cubic barium fluoride by derived from diffusion Monte Carlo on cohesion (with LDA's fixed nodes) and from the RPA on formation and cohesion (on r2SCAN's orbitals) => shortfall of the RPA's cohesive energy 0.20 eV per atom
magnesium pyrosulfate [P-1] by derived from diffusion Monte Carlo on cohesion (with LDA's fixed nodes) and from the RPA on formation and cohesion (on r2SCAN's orbitals) => shortfall of the RPA's cohesive energy 0.27 eV per atom